Crystal; Symmetry; System; Functional; Remark; Result
La1 O6 Pt1 Sb1; P312, No. 149; -; r2SCAN meta-GGA; -; volume per atom 14.0 Å³ per atom
Sc2Re2BC2; P1; -; HSE06 hybrid DFT; -; calculated band-gap energy 0.00 eV
Al1 Fe1 H6 Na1; P312, No. 149; (0001) plane strained biaxially by +1.5%; WC; -; electron effective mass m* 1.14 m_e
Be1 Mg2 S1 Se2; Imm2, No. 44; -; PET-OMAD-S (machine-learned potential); -; formation energy -1.09 eV per atom
B3 In1 N3 P1; Imm2, No. 44; -; rev-vdW-DF2; -; formation energy -0.28 eV per atom
Ca1 O4; C2/c, No. 15; -; r2SCAN meta-GGA; -; average distance from the Ca site to its 14 nearest neighbors 2.687 Å
ordered HfGe0.5Si0.5O4; P2/m, No. 10; -; DFT (PBEsol); -; electron effective mass m* 0.44 m_e
F6 Ge1 K2 Mn1; R-3, No. 148; magnetic ordering: UUD; HSE06 hybrid DFT; doubtful: the k-mesh, or the interpolation on it, may be too coarse; E − E(FM start) -2.910 meV per Mn atom
CaRh3Ge2; P6/mmm; -; OFR2; -; volume per atom 16.9 Å³ per atom
S2 Se4 Sn3; P3m1, No. 156; -; DFT-LDA; -; orientationally averaged effective hole mass (harmonic average) 0.608 m_e
Bi2 Ca1 Fe1 O6; R3, No. 146; -; LAK; -; "power reflection coefficient at 589 nm 24.37 %; refractive index n (λ = 589 nm) 2.872; k (589 nm) 0.445; refractive index n (λ = 193 nm) 2.061; k (193 nm) 1.844"
Mn1 O4 Zn3; Pmmm, No. 47; -; r2SCAN meta-GGA; -; "Voigt–Reuss–Hill shear modulus 68.40 GPa; Young's modulus (Voigt–Reuss–Hill average) 182.7 GPa; maximum phonon frequency at Γ (simulation cell) 510.5 cm^-1; maximum local spin moment 4.332 μ_B; ν_VRH 0.335; speed of sound (longitudinal, polycrystalline) 6.499 km s⁻¹"